| formula | symmetry | functional | remark | top optical phonon [cm⁻¹] |
|---|---|---|---|---|
| Ca2NH | Fd-3m | r²SCAN | without LO-TO splitting | 755 |
| Ti2MnO5 | Cmcm | r²SCAN+U | without LO-TO splitting | 758 |